Calculated properties

crystal; symmetry; case; theory; remark; result
bare tetragonal SrTiO3(001), TiO2-ended; -; ordered monolayer of the carboxylic acid C13H26O2 (R-COOH → RCOO* + H*, R = dodecyl, H* on a surface anion), 3.3 molecules per nm², 1 per cell; BEEF-vdW on rev-vdW-DF2 geometries; not checked against measurements; SAM formation energy per molecule vs the unfunctionalized surface and gas-phase precursor (negative if exothermic) -2.67 eV
orthorhombic Hf0.5Zr0.5O2 between TiN(111) electrodes with 5.6 more O per nm²; -; "O atom (bonded to 1 Si at 1.65 Å, 1 Zr at 2.11 Å and 1 Hf at 2.12 Å; bonded to the added Si; 3.8 Å into the orthorhombic Hf0.5Zr0.5O2 from the electrode's outer plane that the polarization points away from) at Si on Zr's site (3.2 Å into the orthorhombic Hf0.5Zr0.5O2 from the electrode's outer plane that the polarization points away from) in a stack"; r2SCAN; "one small model of the interface; the oxide has a head-to-head domain wall"; "Bader charge on O in the ground state -1.53 e; occupancy gain of the atom carrying the core hole (states within about ±1 eV of EF) 0.00"
(-111)-oriented monoclinic ZrO2 after surface hydroxylation (4.5 × 10¹⁴ OH/cm² in bridging sites); -; "surface O atom (bonded to 3 Zr, and to P of the adsorbate; 0.6 Å below the adsorbate-free surface's top heavy atom) beside reacted PCl3 (split into ClP (on O) and 2 × Cl (on Zr)), coverage 0.75 per nm²"; r2SCAN on r2SCAN+rVV10 geometries; other products may be lower; "Bader charge on O in the ground state -1.49 e; O Bader charge (core-hole state, incl. hole charge) -0.90 e"
gaseous C2F3Br; -; name: bromotrifluoroethylene; binary-encounter-Bethe (BEB) theory on G0W0 levels//ωB97X-D3(BJ); this method missed its lab check; maximum total electron ionization cross section σ_max 10.4 Å²
CH3CHI adsorbed on the (111) face of iridium already covered with 1.9 cyclopentadienyl ligands per square nanometer; -; 1.61 nm² cell; RPBE//rev-vdW-DF2; "the same calculation in rev-vdW-DF2 missed its lab check on clean surfaces; the layer has a lower arrangement that the search missed"; reaction energy to form it from the gases CH4, HI and H2 2.42 eV
RhCl3* dissociation to RhCl2* and Cl* on the Al/Rh-terminated RhAl(110) surface with 15.8 preadsorbed Rh atoms per nm²; -; 1.01 nm² cell; r2SCAN+rVV10//rev-vdW-DF2; "the same calculation in rev-vdW-DF2 missed its lab check on clean surfaces' barriers; the surface itself rearranges"; ETS − E(gas-phase reactant) -5.45 eV
gaseous SiCl2(OH)2; -; name: dichlorodihydroxysilane; binary-encounter-Bethe (BEB) theory on G0W0 levels//ωB97X-D3(BJ); not checked against measurements; electron kinetic energy at the ionisation cross-section peak (E_peak) 79 eV
amorphous In-Ga oxide (In:Ga = 2:1); -; "O atom (bonded to 3 In and 1 Ga; to 2 In and 1 Ga without the defect; 2.93 Å from the defect) at an O vacancy with one H 2.6 Å away (charge -1; as H on metal; the missing O was bonded to 3 In and 1 Ga; the metals nearest to the vacant site are In at 1.7 Å, Ga at 2.2 Å, In at 2.2 Å, Ga at 2.5 Å and Ga at 3.5 Å)"; HSE06 on r2SCAN geometries; "such values missed their lab check; a learned potential made the glass; metals trap two of the electrons, and in HSE06 such forms are almost never as stable as charge +1"; C_Q (e²qQ/h) of ¹⁷O 4.14 MHz
MgZnO2; Pmc2_1; B in an interstitial position (B_i), an ordered alloy; r2SCAN; -; "Bader charge of the B atom in charge state +3 2.40 e; Bader charge of the B atom in charge state +1 1.39 e"
InGaZnO4:Re (R3m, 11.1% substitution on the In site, [Re] = 1.4×10²¹ cm⁻³); -; crystal with Ga and Zn in separate layers, periodic array of neutral dopants, at the undoped r2SCAN lattice, no spin-orbit coupling; LAK on r2SCAN geometries; not checked against measurements; "net magnetic moment per dopant 2.99 μB; local magnetic moment of Re 2.49 μB; spin magnetic moment on the atoms coordinating Re 0.14 μB"
Si2N2O; Cmc21; Bi on Si's site, charge -2, spin 1/2, about C1 symmetry, nucleus: N with 2 Si at 1.64 Å, 2.65 Å from the atom with the most spin; PBEsol on HSE06 geometries; this charge is never the stable one; "isotropic ¹⁴N hfcc 31.4 MHz; dipolar hyperfine coupling T of ¹⁴N (A∥ = A_iso + 2T) 5.34 MHz; integrated spin magnetization in the atom's Voronoi volume 0.120 electrons"
Ni; Fm-3m; in shear on (110) along [001], other stresses relaxed; PBEsol; past the first instability in PBEsol; "energy increase ΔE relative to the unsheared crystal at 17.5% shear strain 139.2 meV/atom; energy increase ΔE relative to the unsheared crystal at 21% shear strain 194.7 meV/atom; energy increase ΔE relative to the unsheared crystal at 24.5% shear strain 256.2 meV/atom; energy increase ΔE relative to the unsheared crystal at 28% shear strain 321.3 meV/atom; energy increase ΔE relative to the unsheared crystal at 30% shear strain 357.0 meV/atom; energy increase ΔE relative to the unsheared crystal at 31.5% shear strain 381.2 meV/atom"